Calculated properties

bond-switch-generated a-SiO2 of normal density, one triplet O2 molecule, at one cell's bottleneck, in a ring of 7 Si and 7 O atoms, centred 2.46 Å from the nearest atom of the undisturbed glass, closest contact O to O 2.52 Å by r²SCAN+rVV10 (remark: this method missed its lab check on average over such films; the glass is a bond-switching model; the search can miss sites where the gas takes an electron or reacts) => percolation barrier for permeation through the glass, measured from the free gas 0.40 eV, zero-point energy correction to the permeation barrier 0.05 eV
a-SiO2 with OH:Si = 1:6 (Si36O75H6 cell), one HF molecule by r²SCAN+rVV10 (remark: not checked against measurements; the glass is a bond-switching model; in some cells a lower path may be missing) => 5-cell median of the bottleneck energy on the easiest permeation path through the glass, relative to the permeant in vacuum -0.04 eV, ZPVE-corrected permeation energy barrier (top of the easiest percolation path through the glass, free gas taken as zero, median over 5 cells) 0.04 eV, energy barrier for diffusion along the easiest path through the glass (highest point minus lowest-energy site, median of 5 supercells) 0.63 eV, diffusion activation barrier ED with zero-point vibrational energy (deepest well to the highest point on the easiest path through the amorphous matrix, median for 5 cells) 0.64 eV
hydrogen-free a-SiOC containing 9 at.% carbon (Si42C10O64 cell), one CO2 molecule, at one cell's bottleneck, in a ring of 7 Si and 7 O atoms, centred 2.27 Å from the nearest atom of the undisturbed glass, closest contact C to O 2.43 Å by r²SCAN+rVV10 (remark: not checked against measurements; the glass is a bond-switching model; for the intact gas, which may also react with the glass) => percolation barrier for permeation through the glass, measured from the free gas 0.64 eV, diffusion energy barrier ΔE_diff (top of the easiest pathway through the glass, with the lowest-energy site as zero) 1.17 eV, zero-point energy correction to the permeation barrier 0.05 eV
Si44O66 model of amorphous SiOₓ with x = 1.5, one H2 molecule, at one cell's bottleneck, in a ring of 8 Si and 7 O atoms, centred 1.86 Å from the nearest atom of the undisturbed glass, closest contact H to O 2.23 Å by PBE0-D3(BJ) on r²SCAN+rVV10 geometries (remark: not checked against measurements; the glass is a bond-switching model) => percolation barrier for permeation through the glass, measured from the free gas 0.64 eV, diffusion energy barrier ΔE_diff (top of the easiest pathway through the glass, with the lowest-energy site as zero) 0.81 eV
Al2SiO5 glass, one N2 molecule, at one cell's bottleneck, in a ring of 4 Al, 2 Si and 6 O atoms, centred 1.95 Å from the nearest atom of the undisturbed glass, closest contact N to O 2.46 Å by rev-vdW-DF2 on r²SCAN+rVV10 geometries (remark: not checked against measurements; a learned potential made the glass; bonds of the glass change) => percolation barrier for permeation through the glass, measured from the free gas 2.42 eV, diffusion energy barrier ΔE_diff (top of the easiest pathway through the glass, with the lowest-energy site as zero) 2.20 eV
hydrogenated amorphous silicon, with 10% H (modelled as H12Si108), one triplet O2 molecule, at one cell's bottleneck, centred 1.32 Å from the nearest atom of the undisturbed glass, closest contact O to H 2.11 Å by r²SCAN+rVV10 (remark: not checked against measurements; a learned potential made the glass; the search can miss sites where the gas takes an electron or reacts; for the intact gas, which may also react with the glass; the gas reacts beyond the saddle; another electronic state may be lower) => percolation barrier for permeation through the glass, measured from the free gas 1.21 eV, diffusion energy barrier ΔE_diff (top of the easiest pathway through the glass, with the lowest-energy site as zero) 1.25 eV, zero-point energy correction to the permeation barrier 0.03 eV
SiOCN (amorphous, 11 at% H, model formula Si40O40N18C10H14), one N2 molecule, at one cell's bottleneck, in a ring of 10 Si, 2 C, 2 N and 6 O atoms, centred 2.19 Å from the nearest atom of the undisturbed glass, closest contact N to H 2.31 Å by rev-vdW-DF2 on r²SCAN+rVV10 geometries (remark: not checked against measurements; the glass is a bond-switching model; for the intact gas, which may also react with the glass) => percolation barrier for permeation through the glass, measured from the free gas 0.96 eV, diffusion energy barrier ΔE_diff (top of the easiest pathway through the glass, with the lowest-energy site as zero) 1.26 eV
amorphous HfO2, one He atom, at one cell's bottleneck, in a ring of 4 Hf and 4 O atoms, centred 1.2 Å from the nearest atom of the undisturbed glass, closest contact He to Hf 2.06 Å by PBE0-D3(BJ) on r²SCAN+rVV10 geometries (remark: not checked against measurements; a learned potential made the glass; bonds of the glass change) => percolation barrier for permeation through the glass, measured from the free gas 1.85 eV, diffusion energy barrier ΔE_diff (top of the easiest pathway through the glass, with the lowest-energy site as zero) 1.65 eV